Simulation summary

With r2SCAN+SOC, we obtain for the (010) surface of TaNbW6 (Imm2) (9.0 Å film) a work function of 4.8 eV.
Calculations on a neutral In vacancy (site 2 of 8) in In8N5P3 (Pm) (32-atom cell) with HISS (remark: doubtful: a label or description may not fit the structure that was computed) yield a density of states N(E) averaged over approximately EF ± 0.4 eV of 0.083 states/eV per atom.
Calculations on a neutral K vacancy (VK) (8-fold site) in K2P3 (Fddd) (supercell size: 40 atoms, chemical potential limit: P-rich) with DFT (PBEsol) yield a formation enthalpy of 0.9 eV.
With HSE06 hybrid DFT, we obtain for a (10-10) film of Hf6Sn2Ge (about 13 Å thick (on the ordered crystal's own axes), with In for the outermost Sn) a work function of 4.0 eV.
Calculations on Hf3SiN (Cmcm) with optB88-vdW (remark: doubtful: it includes the strain energy of another functional's geometry) yield a ΔEf of -1.3 eV/atom.
Calculations on the (111) surface of Tl2PtCl6 (Fm-3m) (22.4 Å film) with HSE06 hybrid DFT yield a calculated lowest direct band-gap energy E_dir of 3.046 eV.
With r2SCAN meta-GGA, we obtain for Pb5SnS3Se3 (Cm) an average nearest-neighbor distance around Se (CN = 6) of 3.057 Å.
Calculations on Sn substituting for Ga in Ti4GaGeN2 (P-6m2) (1 in 4) with r2SCAN+rVV10+SOC yield a density of states N(E) averaged over approximately EF ± 0.4 eV of 0.480 states/eV per atom.
Calculations on a Cd atom occupying an Ag lattice site (CdAg) in Sn2InAg (P4/mmm) (1 in every 9 substituted) with r2SCAN+SOC (remark: doubtful: it includes the strain energy of another functional's geometry) yield a substitution energy of 0.0 eV.
Calculations on a neutral O vacancy (VO) in RuSrTeO6 (P312) (27-atom simulation cell, with respect to the elemental phases) with DFT (PBEsol) yield a formation enthalpy of 2.8 eV.
With r2SCAN+D4, we obtain for As substituting for O (site 2 of 3) in Ca3TeO6 (P21/c) (1 in 24) a calculated maximum bandgap in the neighbourhood of the Fermi energy of 1.924 eV and a calculated HOMO-LUMO energy gap ΔEHL of 0.874 eV.
With GAM, we obtain for CuNi2Au3Ag3In6 (R3) (remark: doubtful: it includes the strain energy of another functional's geometry) an energy relative to the composition-weighted average of NiAuAgIn2 and CuAuAgIn2 in their P3m1 forms of -2.245 meV per atom.
With HSE06 hybrid DFT, we obtain for the (11-20) surface plane of TlYSeTe (P-6m2) (slab thickness = 8.4 Å) a surface energy of 0.4 J m⁻².
Calculations on an As atom occupying a Se lattice site (AsSe) in Ga3InTe3Se (P3m1) (1 in every 4 substituted) with DFT-LDA (remark: doubtful: it includes the strain energy of another functional's geometry) yield a substitution energy of 1.2 eV.
With PET-OMat-S (machine-learned potential), we obtain for Zr5GaIn2 (I4/mcm) a ΔEf of -0.4 eV/atom.
Calculations on the (100) surface of Sn5SSe4 (I4/mmm) (4.2 Å film) with DFT (PBEsol) yield a valence band maximum below the vacuum level of 4.8 eV.
With r2SCAN meta-GGA, we obtain for As substituting for S (next to 3 Re) in Re3SnS4Te4 (R3m) (1 in 16) a substitution energy of 0.9 eV.
Calculations on a neutral Cr vacancy (VCr) (14-fold site) in Cr5W4 (I4/mmm) (27-atom supercell) with HSE06 hybrid DFT yield a density of states N(E) averaged over approximately EF ± 0.4 eV of 0.459 states/eV per atom.
Calculations on a sheet of SnGeSb4Te8 (C2/m) (1 layer) with r2SCAN+rVV10 yield an average distance from each atom to its closest neighbor of 3.001 Å, a geometric thickness (center to center of the outermost atoms) of 10.98 Å, a lattice parameter a of 4.285 Å and a b of 7.441 Å.
Calculations on In substituting for Al in Sr2Pd4Zn3Al (P-4m2) (1 in 4) with optB88-vdW yield a density of states N(E) averaged over approximately EF ± 0.4 eV of 0.417 states/eV per atom.
Calculations on the (101) surface plane of CuSrAsF (P4/nmm) (slab thickness = 11.0 Å) with HSE06 hybrid DFT (remark: doubtful: it includes the strain energy of another functional's geometry) yield a surface energy of 0.7 J m⁻².
With AM05, we obtain for a Ge atom occupying a P lattice site (GeP) (site 4 of 8) in ordered Ga0.625Al0.375P (Cm) (1 in every 16 substituted) (remark: doubtful: the moment doesn't fit the electron count, so bands are partly filled on this k-mesh) a total spin magnetic moment of the cell of 0.556 μ_B and a maximum local spin moment of 0.111 μ_B.
With r2SCAN meta-GGA, we obtain for a Co atom occupying an Al lattice site (CoAl) (6-fold site) in Al4Bi2O9 (Pbam) (1 in every 8 substituted) a substitution energy of 5.2 eV.
Calculations on the (11-20) surface plane of RhRb2F6 (P-3m1) (slab thickness = 11.8 Å) with DFT (PBEsol) yield a density of states N(E) averaged over approximately EF ± 0.2 eV of 0.835 states/eV per atom, a spin polarization ratio near the Fermi energy of -97.31 % and a maximum local spin moment of 0.664 μ_B.
Calculations on the (010) surface of Mg2SiO4 (Fddd) (9.3 Å film) with MACE-MPA-0+D3(BJ) (machine-learned potential) yield a surface energy of 1.1 J m⁻².
Calculations on Ir8V (I4/mmm) with r2SCAN meta-GGA yield a density of states N(E) averaged over approximately EF ± 0.2 eV of 0.813 states/eV per atom.
With r2SCAN meta-GGA, we obtain for a neutral Si vacancy (VSi) in a sheet of Hf2SiAsTe2 (54-atom supercell) a geometric thickness (center to center of the outermost atoms) of 6.912 Å, a mean outward relaxation of the nearest neighbours around the defect of -0.006 Å and a largest host-atom relaxation distance of 0.117 Å.
Calculations on the (100) surface plane of FeMoBaP2 (I-4m2) (slab thickness = 5.8 Å) with PBEsol+DMFT yield a calculated band-gap energy of 0.0 eV.
With HSE06 hybrid DFT, we obtain for the (110) surface plane of PtSnO4 (I41md) (slab thickness = 6.9 Å) a conduction band minimum below the vacuum level of 6.3 eV.
With rVV10, we obtain for a two-dimensional structure of Sn2CaBr6 (C2/m) (2 ML) an electron band mass of 0.42 m_e.
With DFT (PBEsol), we obtain for Al3Ni3Co (Imm2) a net magnetic moment μ of 0.1 μ_B/atom.
Calculations on a neutral P vacancy (Vac_P) in V5B2P (I4/mcm) (32-atom supercell) with vdW-DF-cx yield a density of states N(E) averaged over approximately EF ± 0.4 eV of 0.553 states/eV per atom.